Calculated properties

Compound & Space group & System & Theory & Result & expt. \\
\hline
hexagonal LaCuSb & P6$_{3}$/mmc, No. 194 & lattice parameters set to LaAuSb values & r²SCAN+SOC & calculated VBM–CBM gap 0.0 eV & - \\
orthorhombic CdZr$_{3}$O & Cmcm, No. 63 & - & r2SCAN & elastic Debye temperature θ$_{D}$ 389.5 K & - \\
monoclinic SrTa$_{2}$O$_{6}$ & C2/m, No. 12 & biaxially strained by +1% in the (100) plane & r2SCAN & calculated VBM–CBM gap 4.6 eV & unstrained SrTa2O6 (orthorhombic, Pnma): band gap = 4.4 eV \\
hexagonal CoAl$_{6}$Ge$_{2}$ & P$\bar{6}$2m, No. 189 & P$\bar{6}$2m-ordered, unlike-pair fraction 50% & HSE06 & average DOS within approximately ±0.4 eV of the Fermi level 0.170 states/eV per atom & - \\